Within r²SCAN, the sulfur interstitial in Pt (Fm-3m, No. 225) (under 1 bar of S2, if no compound forms) (remark: not checked against measurements; run without spin, though r2SCAN would give the crystal moments; the small cell strains the interstitial, raising its energy) is found to have a log10 of the sulfur solubility (atoms per host atom) at 100 °C of -30.5, a log10 of the sulfur solubility (atoms per host atom) at 400 °C of -19.1 and a log10 of the sulfur solubility (atoms per host atom) at 800 °C of -13.8.